Simulation summary

LAK on r2SCAN geometries predicts that an In atom (neighbours O at 2.07, 2.13, 2.16, 2.21, 2.33 and 2.34 Å; nearest metal In at 3.03 Å; 5.02 Å from the defect) at an O vacancy holding one H (charge 0; as H on metal; the missing O was bonded to 1 In, 1 Ga and 2 Zn; nearest metals Ga at 1.8 Å, Zn at 1.9 Å, Zn at 2.2 Å, In at 2.4 Å and Zn at 3.4 Å) in a-InGaZnO4 model prepared by cooling at 270 K/ps (remark: a learned potential made the glass; it may ionize in a larger cell; this form is never the stable one in HSE06) has a s-channel spin population in the atom's projector augmented-wave sphere of 0.002 electrons, an α minus β p-electron population in the atom's PAW sphere of 0.000 electrons and a d-orbital spin population in the atom's PAW sphere of 0.000 electrons.